CdHg6Te7 in R3m
functional: PET-OMAD-S (machine-learned potential)
ΔE_f: -0.17 eV atom⁻¹

TiTaNb₂N₄ in P4mm, #99
functional: DFT-LDA
remark: doubtful: it includes the strain energy of another functional's geometry
ΔE_f: -1.83 eV atom⁻¹

ScTiW in Imma
functional: PET-OMat-S (machine-learned potential)
ΔE_f: 0.15 eV atom⁻¹

CaAgLaGa in F-43m, #216
functional: OFR2
ΔE_f: -0.43 eV atom⁻¹

ZrCuAl₂ in P4/mmm, #123
functional: revTPSS
ΔE_f: -0.42 eV atom⁻¹

CsInCdBr6 in P312
functional: GGA-PBEsol
ΔE_f: -1.22 eV atom⁻¹

Y₃Ru₂Cd in P4/mmm, #123
functional: DFT-LDA
remark: doubtful: it includes the strain energy of another functional's geometry
ΔE_f: -0.35 eV atom⁻¹

CdZn₃Se₄ in Pmm2, #25
functional: r²SCAN
ΔE_f: -0.82 eV atom⁻¹

MoSiB₄ in Immm, #71
functional: BEEF-vdW
ΔE_f: 0.09 eV atom⁻¹

CdHgBe₄S₆ in P3m1, #156
functional: HSE
ΔE_f: -0.82 eV atom⁻¹

HgZn₃S₃Te in P3m1, #156
functional: r2SCAN+rVV10
ΔE_f: -0.64 eV atom⁻¹

TaIr in I4₁/amd, #141
functional: HSE
ΔE_f: -0.66 eV atom⁻¹

Mg₄TaPN₆ in Cm, #8
functional: PET-OMAD-S (machine-learned potential)
ΔE_f: -1.08 eV atom⁻¹

Ni₆Ga₄AlTl in I4/mmm, #139
functional: rMS-RPBEl
remark: doubtful: it includes the strain energy of another functional's geometry
ΔE_f: -0.30 eV atom⁻¹

NaLi3Be2S4 in Cm
functional: r2SCAN+rVV10
ΔE_f: -1.35 eV atom⁻¹

IrAg3 in Pm-3m
functional: SevenNet-0 (machine-learned potential)
ΔE_f: 0.39 eV atom⁻¹

MgCd₃S₂Se₂ in R-3m, #166
functional: BEEF-vdW
remark: doubtful: it includes the strain energy of another functional's geometry
ΔE_f: -0.73 eV atom⁻¹

Zr₂NbC₃ in I4/mmm, #139
functional: DFT-LDA
ΔE_f: -0.86 eV atom⁻¹

Ti₄GaO₂S in P-6m2, #187
functional: r2SCAN+rVV10
ΔE_f: -1.82 eV atom⁻¹

LaGdCo₆B₄ in P6/mmm, #191
functional: GGA-PBEsol
ΔE_f: -0.47 eV atom⁻¹

VTaP₂ in Imm2, #44
functional: r2SCAN+D3(BJ)-ATM
ΔE_f: -0.96 eV atom⁻¹

Ag₂CdGeS₂Se₂ in Fmm2, #42
functional: r²SCAN
ΔE_f: -0.41 eV atom⁻¹

Sr₄Au₂AsP in P2/m, #10
functional: PET-MAD-S 1.6+D3(BJ) (machine-learned potential)
ΔE_f: -1.03 eV atom⁻¹

Nb₂CSe₂ in R-3m, #166
functional: rev-vdW-DF2
ΔE_f: -0.86 eV atom⁻¹